DFT results

Task: estimate the r2SCAN result for the (010) facet of monoclinic Sn<sub>2</sub>Nb<sub>2</sub>O<sub>7</sub> [No. 12].
Answer: ionization potential 5.42 eV

Q: What does r2SCAN+U give for CoCu2HoBa2O7 [Pmc2_1, #26]?
A: The energy of formation is -2.23 eV per atom.

Q: What does HSE06 give for trigonal SrZn<sub>2</sub>As<sub>2</sub> [No. 164]?
A: The calculated band gap is 1.10 eV.

Q: What does r2SCAN+rVV10 give for monoclinic Y<sub>6</sub>GaTe<sub>3</sub>S<sub>2</sub> [No. 12]?
A: The net moment is 0.00 μB per atom.

Task: estimate the r2SCAN+rVV10 result for a neutral lead vacancy defect in rhombohedral Pb<sub>4</sub>GeTeS<sub>4</sub> [No. 160].
Answer: change of the net moment by a vacancy 0.00 μB

Q: What does r2SCAN give for the (201) facet of tetragonal La<sub>2</sub>Cu<sub>2</sub>In [No. 127]?
A: The work function is 3.20 eV.

Task: estimate the HSE06 result for cubic BaSrMgTeO<sub>6</sub> [No. 216].
Answer: static permittivity 18.7

Q: What does an optimally tuned hybrid (PBE-based) give for tetragonal silicon dioxide [No. 122]?
A: The calculated excess of the least direct gap over the band gap, by the optimally tuned hybrid is 0.00 eV, the tuned share of exact exchange at short range is 39.7 % and the spread of the Wannier function that it's tuned on is 1.29 Å².

Q: What does r2SCAN give for the (331) surface of zinc-blende InP [F-43m] (remark: may be polar)?
A: The surface energy is 0.98 J/m².
In experiments on InP (F-43m), the surface energy is 0.86 J/m² ((110) face, fracture surface energy).

Q: What does RPBE give for orthorhombic Zr<sub>2</sub>CuGe<sub>4</sub> [No. 63] (remark: −0.44 eV on another face)?
A: The adsorption energy of H by RPBE is 0.22 eV.

Q: What does RPA, on RPBE's structures give for the (111) surface of ScIr2In [P4/mmm]?
A: The adsorption energy of CO in the RPA is -1.75 eV.

Task: estimate the r2SCAN+rVV10 result for monoclinic BaZnIn [No. 12].
Answer: shear modulus 16 GPa and Young's modulus 41 GPa